| formula | space group | theory | ε(0) | expt. |
|---|---|---|---|---|
| InTeCl | P21/c | r2SCAN and r2SCAN+rVV10 | 13 | - |
| Cd2TeS | I-42d | r2SCAN and r2SCAN+rVV10 | 10 | - |
| LaFeGe2O7 | P21/c | r2SCAN+U and HSE06 | 11 | - |
| monoclinic Ge2SiSe4 | P21/c | r2SCAN and r2SCAN+rVV10 | 21 | - |
| orthorhombic AgZnCo2F8 | Cmmm | r2SCAN+U and HSE06 | 7 | - |
| monoclinic Na2CrH2F8 | C2/m | r2SCAN+U and HSE06 | 6 | - |
| GaTaO4 | C2/m | r²SCAN | 13 | - |
| trigonal MgZnSeS | P3m1 | r²SCAN | 8 | - |
| BaSb | P-62m | r2SCAN and r2SCAN+rVV10 | 12 | - |
| tetragonal CsAgF3 | I4/mcm | PBEsol+U | 10 | - |
| AuCrF6 | R-3 | r2SCAN+U and HSE06 | 7 | - |
| orthorhombic Cu2O | Cmcm | r²SCAN | 9 | Cu2O (cuprite, Pn-3m): static permittivity = 7.6 (at 1 MHz) |
| hexagonal Nd3BeCrS7 | P63 | r2SCAN and HSE06 | 15 | - |
| La4N2TeSe2 | C2/m | r2SCAN and r2SCAN+rVV10 | 18 | - |
| rhombohedral PrZr3F15 | R3m | r²SCAN | 12 | - |
| rhombohedral SrLaPS | R3m | r2SCAN and r2SCAN+rVV10 | 19 | - |
| orthorhombic BaY2O4 | Pnma | r²SCAN | 18 | - |
| orthorhombic BaPbGeO4 | P212121 | r²SCAN | 14 | - |
| ScTiIrO6 | P-31c | PBEsol+U | 39 | - |
| Rb2Pd3US6 | Fmmm | r2SCAN+U and PBEsol+U | 14 | - |
| monoclinic Tb(OH)2Cl | P21/m | r²SCAN | 10 | - |
| tetragonal SrLa2Cu2O6 | I4/mmm | r2SCAN and HSE06 | 39 | - |
| trigonal Ba3MgSi2O8 | P-3 | r²SCAN | 19 | - |
| CsMgF3 | Pm-3m | r²SCAN | 7 | - |
| orthorhombic SrBi2Ta2O9 | Cmc21 | r2SCAN and r2SCAN+rVV10 | 34 | static permittivity = 180 (Aurivillius, 298 K, approximate value) |
| monoclinic Sr3ZnCoO6 | C2/c | r2SCAN+U and PBEsol+U | 14 | - |
| monoclinic ScSe2 | C2/m | r²SCAN | 18 | - |
| orthorhombic KGaCl4 | Pnna | r2SCAN and r2SCAN+rVV10 | 5 | - |
| Ag2P2O7 | C2/c | r2SCAN and HSE06 | 7 | - |
| epidote (Ca2FeAl2Si3O12(OH)) | - | r2SCAN+U and HSE06 | 15 | - |
| KLiO | Cmce | r²SCAN | 9 | - |
| hexagonal ordered WSe0.5S1.5 | P-6m2 | r2SCAN and r2SCAN+rVV10 | 11 | - |